crystal  space group  system  method  remark  result
RhCo2Ni3Al6  Amm2  Pd substituting for Co (site 2 of 2), 1 in 4  hybrid DFT (HSE06)  -  average DOS within approximately ±0.4 eV of the Fermi level 0.224 states/eV per atom; DOS spin polarization near EF 7.14 %; largest local spin magnetic moment μ_spin 1.518 μ_B
Y8CTe4Se3  R-3m  -  r²SCAN+SOC  -  average DOS within approximately ±0.4 eV of the Fermi level 0.342 states/eV per atom
V2NbHfC4  R3m  -  r²SCAN+rVV10  -  average DOS within approximately ±0.4 eV of the Fermi level 0.390 states/eV per atom
PtLa6Se3S2  P-1  -  r²SCAN+D3(BJ)-ATM  -  average DOS within approximately ±0.4 eV of the Fermi level 0.588 states/eV per atom
AuIrTi4  P4/mmm  -  HSEsol  -  average DOS within approximately ±0.4 eV of the Fermi level 0.337 states/eV per atom
SnGe14C  P3m1  neutral interstitial C (C_i), 48-atom cell  HSE12s  -  average DOS within approximately ±0.4 eV of the Fermi level 0.052 states/eV per atom
CuTeSe  P213  P substituting for Se, 25% P  hybrid DFT (HSE06)  -  average DOS within approximately ±0.4 eV of the Fermi level 0.508 states/eV per atom
PdAsO4  I4_1md  substitutional Pb impurity at the As site (Pb_As), 1 in 6  hybrid DFT (HSE06)  -  average DOS within approximately ±0.4 eV of the Fermi level 0.171 states/eV per atom
AlInSc2C  P4/mmm  substitutional Zn impurity at the In site (Zn_In), 25% Zn  hybrid DFT (HSE06)  -  average DOS within approximately ±0.4 eV of the Fermi level 0.234 states/eV per atom
AlB2-type yttrium diboride  -  substitutional Cl impurity at the B site (Cl_B), 1 in 16  DFT (r2SCAN)  -  average DOS within approximately ±0.4 eV of the Fermi level 0.264 states/eV per atom
MgCo6AsP3  P-6m2  Ir substituting for Co (4-fold site), 1 in 18  DFT (r2SCAN)  -  average DOS within approximately ±0.4 eV of the Fermi level 0.584 states/eV per atom
AlGa3Rh4La2  C222  substitutional Hg impurity at the Ga site (Hg_Ga) (5-fold site), 1 in 9  hybrid DFT (HSE06)  -  average DOS within approximately ±0.4 eV of the Fermi level 0.411 states/eV per atom
Rh3LaMg9  P-1  neutral missing Rh atom (v_Rh) (next to 10 Mg), 26-atom cell  HSEsol  -  average DOS within approximately ±0.4 eV of the Fermi level 0.473 states/eV per atom
Ga4V2Sc  I4/mmm  -  DFT (r2SCAN)  -  average DOS within approximately ±0.4 eV of the Fermi level 0.505 states/eV per atom
CaBi2RuO6  R3  neutral Bi vacancy (site 1 of 2), 30-atom cell  hybrid DFT (HSE06)  -  average DOS within approximately ±0.4 eV of the Fermi level 0.001 states/eV per atom; net magnetic moment of the simulation cell (spin only) 9 μ_B; largest local spin magnetic moment μ_spin 1.848 μ_B
Pd3Co7  P-6m2  substitutional Fe impurity at the Co site (Fe_Co) (site 3 of 4), 4.76% Fe  DFT (r2SCAN)  -  average DOS within approximately ±0.4 eV of the Fermi level 0.853 states/eV per atom; DOS spin polarization near EF -68.50 %; net magnetic moment of the simulation cell (spin only) 43 μ_B; largest local spin magnetic moment μ_spin 3.223 μ_B
4Hb-tantalum disulfide  P6_3/mmc  substitutional Au impurity at the Ta site (Au_Ta) (site 1 of 2), 1 in 12  r²SCAN+D3(BJ)  -  average DOS within approximately ±0.4 eV of the Fermi level 0.501 states/eV per atom
Mn5Si  P-62m  neutral Si-on-Mn antisite defect (Si_Mn) (next to 9 Mn and 3 Si), 36-atom cell  DFT (r2SCAN)  doubtful: the cells may be in different spin or electronic states, so their differences needn't come from the stated change  average DOS within approximately ±0.4 eV of the Fermi level 0.897 states/eV per atom; net magnetic moment of the simulation cell (spin only) 18.01 μ_B
CuPd6Nb  P4/mmm  -  r²SCAN+rVV10  -  average DOS within approximately ±0.4 eV of the Fermi level 0.699 states/eV per atom
GaPt9Mg2  P4/mmm  neutral missing Pt atom (v_Pt) (site 2 of 4), 24-atom cell  DFT-PBEsol  -  average DOS within approximately ±0.4 eV of the Fermi level 0.687 states/eV per atom
TiW2Si2C5  R3m  substitutional N impurity at the C site (N_C) (site 3 of 5), 1 in 20  SOGGA11  -  average DOS within approximately ±0.4 eV of the Fermi level 0.415 states/eV per atom
CoFeMn2  Pmm2  -  DFT (LDA)  -  average DOS within approximately ±0.4 eV of the Fermi level 1.202 states/eV per atom
Sc2V2Ge2N  I4/mmm  Ga substituting for Ge, 1 in 10  HISS  doubtful: the cells may be in different spin or electronic states, so their differences needn't come from the stated change  average DOS within approximately ±0.4 eV of the Fermi level 0.459 states/eV per atom
bcc chromium  -  Re at a substitutional site (Re_Cr), 1 in 32  r²SCAN+rVV10  doubtful  average DOS within approximately ±0.4 eV of the Fermi level 0.237 states/eV per atom; DOS spin polarization near EF 12.13 %; net magnetic moment of the simulation cell (spin only) 0.324 μ_B; largest local spin magnetic moment μ_spin 2.487 μ_B
In2Ni6C  P4/mmm  neutral missing Ni atom (v_Ni) (12-fold site), 36-atom cell  r²SCAN+rVV10  -  average DOS within approximately ±0.4 eV of the Fermi level 0.587 states/eV per atom
B2 InRh  -  -  HISS  -  average DOS within approximately ±0.4 eV of the Fermi level 0.382 states/eV per atom
Ga5AlAg8  Pm  -  DFT (r2SCAN)  -  average DOS within approximately ±0.4 eV of the Fermi level 0.278 states/eV per atom; mixing enthalpy with respect to R3m Ag4Al3 and R3m Ag4Ga3 1.398 meV per atom
Ga2Ni4La3  C2/m  -  rev-vdW-DF2  -  average DOS within approximately ±0.4 eV of the Fermi level 0.810 states/eV per atom
CuIrMg2O6  R3  neutral missing Mg atom (v_Mg) (site 1 of 2), 40-atom cell  mBEEF  -  average DOS within approximately ±0.4 eV of the Fermi level 0.582 states/eV per atom
MoTiW2Te8  P-6m2  -  rVV10  -  average DOS within approximately ±0.4 eV of the Fermi level 0.314 states/eV per atom
RuTiSi  Pnma  -  mBEEF  -  average DOS within approximately ±0.4 eV of the Fermi level 0.439 states/eV per atom
Cu2SiTe3  Cm  -  OFR2  -  average DOS within approximately ±0.4 eV of the Fermi level 0.183 states/eV per atom